Simulation summary

When Ga₃AlN₄ (I-42m) (ε_[001] = -4.5%, uniaxial) is calculated with DFT-PBEsol (remark: without LO-TO splitting), the top optical phonon is 712 cm-1.
We ran DFT-r2SCAN on Ga₂SSe₂ (Imm2) and found that its longest distance from S to its first shell of neighbours is 2.214 Å.
When CoN (F-43m) is calculated with AM05, the volume is 9.2 Å³/atom.
When Ti₆Nb₄CoPd (I4/mmm) is calculated with DFT-PBEsol, the volume is 15.8 Å³/atom.